DFT results

[transition-state theory on r²SCAN+rVV10] amorphous Si3N4 surface with 4.3 NH2 nm⁻² and 4.3 NH nm⁻², tetrakis(dimethylamido)titanium adsorbed on a full inhibitor layer of acetylacetone (enol) (bound by Hacac + NH2* → C5H7O2* + NH3; 3.4 per nm²), 1.16 nm² of surface per supercell (remark: not checked against measurements; one patch of a glass that a learned potential made; the slab has a lower form; with estimated vibrations): Arrhenius activation energy of molecular desorption at 250 °C = 0.62 eV, log10(ν_des / s⁻¹) for desorption of the intact molecule at 250 °C = 18.8, log10 k_des (k_des in s⁻¹) for desorption of the intact molecule at 150 °C = 11.5, log10 k_des (k_des in s⁻¹) for desorption of the intact molecule at 250 °C = 12.9
[r²SCAN+rVV10] H-terminated Si0.5Ge0.5(001)-(2×1) apart from the reaction site, pseudomorphically strained to Si (−2.0%), reaction Ge2H6(g) → GeH3* + GeH3* (dissociative adsorption) at the two atoms of one dimer (bare Ge and bare Ge), slab model with a 2.36 nm² lateral cell (remark: not checked against measurements; one random arrangement of the alloy): binding energy before reaction (negative if bound) = -0.50 eV, energy change from the separated reactants to the product, at the best site located = -2.14 eV
[RPBE//rev-vdW-DF2] PH2/Rh(211) (remark: the same calculation in rev-vdW-DF2 missed its lab check; some starts fell apart, so it may be short-lived): energy of formation from PH3(g) and H2(g) = -1.63 eV
[r²SCAN] amorphous InGaZnO4 with a low mass density of 5.53 g cm⁻³, O atom (bonded to 2 In, 1 Ga and 1 Zn; 3.88 Å from the defect) at an O vacancy holding one H (charge +1; as H on metal; the missing O was bonded to 2 In and 1 Ga; nearest metals Ga at 2.0 Å, In at 2.1 Å, In at 2.7 Å, Ga at 3.0 Å and Zn at 3.3 Å) (remark: such values missed their lab check; a learned potential made the glass): ¹⁷O quadrupole coupling constant (C_Q) = 2.56 MHz, EFG asymmetry parameter η = 0.59
[rev-vdW-DF2] In in place of one Al atom 2.3 Å below the Al-terminated θ-CuAl2(001) surface (remark: this method missed its lab check on pure metals): ΔE for host + InH3(g) → host with In in place of one Al + 3/2 H2(g) + Al(s) = -1.40 eV, segregation energy E_seg with respect to the same type of site at a depth of 4.7 Å (negative if this site is favoured) = 0.05 eV
[harmonic transition-state theory on rev-vdW-DF2] formation of SiI2* and an adsorbed bromine atom from SiBrI2* on silicon-terminated C49-type TiSi2(021) (Miller indices for a < c < b) (remark: this method missed its lab check on barriers; the surface itself rearranges; an adsorbate has partly split; the barrier may be far too high, as the path may not begin at the reactant's lowest pose; an earlier saddle may be higher): decadic logarithm of the forward rate coefficient in s⁻¹ at 200 °C = 6.6, decadic logarithm of the forward rate coefficient in s⁻¹ at 300 °C = 7.7, decadic logarithm of the forward rate coefficient in s⁻¹ at 400 °C = 8.4
[r²SCAN+rVV10 on rescaled rev-vdW-DF2 geometries] substitutional Sb atom in the top layer of Pt(111) (remark: the same calculation in rev-vdW-DF2 missed its lab check on pure metals): ΔE for host + SbH3(g) → host with Sb in place of one Pt + 3/2 H2(g) + Pt(s) = -3.31 eV, segregation energy E_seg with respect to the same type of site at a depth of 4.6 Å (negative if this site is favoured) = -1.17 eV
[HSE06 ΔSCF on r²SCAN+rVV10 geometries] hydroxylated (-111) face of monoclinic-phase HfO2 bearing 2.3 terminal and 2.3 bridging OH groups per square nanometer, Hf atom (in C8H20HfN2; bonded to 2 N, and to 4 O of the surface) of the adsorbed product of the step O-H* + O-Hf(NEt2)3* → (O)2Hf(NEt2)2* + HNEt2 (earlier: Hf(NEt2)4 binds at O-H and loses NEt2 as HNEt2), adsorption density 0.76 nm⁻² (remark: its lab check passed, but had no case like this; its calibration, in a metal, may not carry over; the product may have lower forms; less sure for a transition metal in a compound): Hf 4f7/2 XPS binding energy referred to the vacuum level of the surface before adsorption and calibrated to a single measured peak = 20.31 eV
[RPBE on r²SCAN+rVV10 geometries] a shorted capacitor of polar (Pca21) Hf0.5Zr0.5O2 (001) between Rh(001) electrodes, 8 cation planes thick, ordered alloy, fcc Rh strained to fit the film, abrupt single-domain model, polarization counted from cubic fluorite (remark: the same calculation in r2SCAN+rVV10 missed its lab check; the electrode is strained by up to 6.2%; an electrode reconstructed; includes any change in the interface's bonding): change in electron barrier height on polarisation reversal (pointing away from the electrode minus towards it) = -0.37 eV
[PBE0-D3(BJ)//ωB97X-D3(BJ)] gaseous ZrCl4(AsH3), name: (arsine)tetrachlorozirconium (remark: not checked against measurements): vertical ionization energy = 10.10 eV, adiabatic ionisation energy = 9.41 eV, VEA = 1.10 eV, adiabatic electron affinity EA_ad = 1.52 eV, first VDE of the corresponding monoanion = 1.94 eV
[B2GP-PLYP-D3(BJ)//ωB97X-D3(BJ)] gas-phase dissociative ionization e⁻ + SnMe3Br → SnMe3⁺ + Br + 2 e⁻ (remark: not checked against measurements): thermochemical onset at 0 K = 10.01 eV
[PBEsol] Ca-substituted ZnO in the rocksalt structure (Ca cation-site fraction 4.17%), zero pressure, one Zn46Ca2O48 SQS (remark: not checked against measurements): a lattice parameter = 4.285 Å
[B2GP-PLYP-D3(BJ)//ωB97X-D3(BJ)] gaseous PdCp⁺, triplet, cation of: (cyclopentadienyl)palladium (remark: the singlet is spin-contaminated, so the true gap is probably about twice this): E(singlet) − E(triplet) = 0.18 eV
[r²SCAN] Ga-Zn-O in the amorphous phase (Ga:Zn at. ratio 1:1), O atom (neighbours Ga at 1.83 Å (which has 4 O), Ga at 1.94 Å (5 O), Ga at 2.00 Å (5 O)), sample 1, generated by quenching, no defect introduced (remark: not checked against measurements; a learned potential made the glass): O 1s binding energy shift without final-state effects, relative to the O average in the defect-free film = -0.07 eV
[rev-vdW-DF2] Ru(CH2CHCHCH) on O-precovered Ru(0001) (11.8 O/nm²), slab area 1.02 × 10⁻¹⁴ cm² per cell: shortest bond from adsorbate Ru to surface Ru = 2.50 Å, r_max(Ru–C), adsorbate-internal bonds = 2.31 Å, length of the longest C-C bond within the adsorbed species = 1.43 Å
[a collision-limit estimate on ωB97M-V//PBE0-D3(BJ)] gas-phase reaction B(nBu)Cl2 → BCl2 + nBu (remark: not checked against measurements): log10 of an upper bound on the high-pressure rate constant in s⁻¹ at 200 °C = -28.6, log10 of an upper bound on the high-pressure rate constant in s⁻¹ at 300 °C = -20.1, log10 of an upper bound on the high-pressure rate constant in s⁻¹ at 400 °C = -14.1